Computed values

According to PBE, Ir substituting for Rh in RhCo3Si4 in R3 (under +1.6% of biaxial strain in the (0001) plane ({111} on the underlying cubic axes), 1 in 4) has a substitution energy of 0.28 eV.